Computed values

Compound  Symmetry  Functional  Enthalpy of formation [eV/atom]
CsHf3Sb5  No. 191  DFT (r2SCAN)  -0.45
Cr4Ti5GeO18  P-1  r2SCAN+U  -2.79